Simulation summary

crystal & symmetry & case & theory & result \\
\hline
WPt3 & Pmmn & (100) surface, 6.8 Å film & GGA-PBEsol & surface formation energy 2.21 J m-2 \\
Fe5Pt3Pd2 & No. 123 & (110) surface plane, d_slab = 7.6 Å & HSE & electronic density of states near the Fermi level (within about 0.2 eV) 0.329 states/eV per atom; DOS spin polarization near EF -32.81 %; maximum site-projected spin moment 3.530 μ_B \\